- gas-phase reaction BBr3(thf) → BBr3 + THF, thf: tetrahydrofuran: a collision-limit estimate on r²SCAN-D4//PBE0-D3(BJ) (remark: not checked against measurements; at the collision or kT/h limit) upper limit of log10 k∞ (k∞ in s⁻¹) at 400 °C 13.1
- gas-phase reaction S(OiPr)2 → S(OiPr) + OiPr: a collision-limit estimate on CCSD(T)//PBE0-D3(BJ) (remark: not checked against measurements) upper limit of log10 k∞ (k∞ in s⁻¹) at 200 °C -9.8, upper limit of log10 k∞ (k∞ in s⁻¹) at 300 °C -4.5, upper limit of log10 k∞ (k∞ in s⁻¹) at 400 °C -0.8
- gas-phase reaction PbCl2 → PbCl + Cl: a collision-limit estimate on r²SCAN-D4//PBE0-D3(BJ) (remark: not checked against measurements; spin-orbit coupling is treated only roughly) upper limit of log10 k∞ (k∞ in s⁻¹) at 200 °C -21.0, upper limit of log10 k∞ (k∞ in s⁻¹) at 300 °C -14.6, upper limit of log10 k∞ (k∞ in s⁻¹) at 400 °C -10.1
- gas-phase reaction [AgH]2 → 2 AgH: a collision-limit estimate on PBE0-D3(BJ) (remark: not checked against measurements) upper limit of log10 k∞ (k∞ in s⁻¹) at 200 °C 3.6, upper limit of log10 k∞ (k∞ in s⁻¹) at 300 °C 5.6, upper limit of log10 k∞ (k∞ in s⁻¹) at 400 °C 7.0
- gas-phase reaction TiCl4(NH3) → TiCl4 + NH3: a collision-limit estimate on ωB97M-V//PBE0-D3(BJ) (remark: not checked against measurements) upper limit of log10 k∞ (k∞ in s⁻¹) at 200 °C 10.0, upper limit of log10 k∞ (k∞ in s⁻¹) at 300 °C 11.2, upper limit of log10 k∞ (k∞ in s⁻¹) at 400 °C 12.1
- gas-phase reaction Sr(nacnac)2 → Sr(nacnac) + nacnac, nacnac: N,N'-dimethyl-2,4-pentanediiminato: a collision-limit estimate on PBE0-D3(BJ) (remark: not checked against measurements) upper limit of log10 k∞ (k∞ in s⁻¹) at 200 °C -21.1, upper limit of log10 k∞ (k∞ in s⁻¹) at 300 °C -13.8, upper limit of log10 k∞ (k∞ in s⁻¹) at 400 °C -8.7
- gas-phase reaction Nb(NtBu)(NEt2)3 → Nb(NtBu)(NEt2)2 + NEt2: a collision-limit estimate on PBE0-D3(BJ) (remark: not checked against measurements) upper limit of log10 k∞ (k∞ in s⁻¹) at 200 °C -16.2, upper limit of log10 k∞ (k∞ in s⁻¹) at 300 °C -9.7, upper limit of log10 k∞ (k∞ in s⁻¹) at 400 °C -5.1
- gas-phase reaction GaH2(OtBu) → GaH2 + OtBu: a collision-limit estimate on ωB97M-V//PBE0-D3(BJ) (remark: not checked against measurements) upper limit of log10 k∞ (k∞ in s⁻¹) at 200 °C -24.8, upper limit of log10 k∞ (k∞ in s⁻¹) at 300 °C -17.2, upper limit of log10 k∞ (k∞ in s⁻¹) at 400 °C -11.9
- gas-phase reaction SnCl(OiPr)3 → SnCl(OiPr)2 + OiPr: a collision-limit estimate on ωB97M(2)//PBE0-D3(BJ) (remark: not checked against measurements) upper limit of log10 k∞ (k∞ in s⁻¹) at 200 °C -15.3, upper limit of log10 k∞ (k∞ in s⁻¹) at 300 °C -8.9, upper limit of log10 k∞ (k∞ in s⁻¹) at 400 °C -4.4
- the gas-phase reaction TiCp(NEt2)3 → TiCp(NEt2)2 + NEt2: a collision-limit estimate on ωB97M-V//PBE0-D3(BJ) (remark: not checked against measurements) upper limit of log10 k∞ (k∞ in s⁻¹) at 200 °C -5.5, upper limit of log10 k∞ (k∞ in s⁻¹) at 300 °C -0.8, upper limit of log10 k∞ (k∞ in s⁻¹) at 400 °C 2.4
- gas-phase reaction [HfH4]2 → 2 HfH4: a collision-limit estimate on ωB97M-V//PBE0-D3(BJ) (remark: not checked against measurements) upper limit of log10 k∞ (k∞ in s⁻¹) at 200 °C -0.9, upper limit of log10 k∞ (k∞ in s⁻¹) at 300 °C 2.0, upper limit of log10 k∞ (k∞ in s⁻¹) at 400 °C 4.0
- gas-phase reaction SiCl(NH2)3 → Si(NH2)3 + Cl: a collision-limit estimate on r²SCAN-D4//PBE0-D3(BJ) (remark: not checked against measurements) upper limit of log10 k∞ (k∞ in s⁻¹) at 200 °C -36.3, upper limit of log10 k∞ (k∞ in s⁻¹) at 300 °C -27.0, upper limit of log10 k∞ (k∞ in s⁻¹) at 400 °C -20.4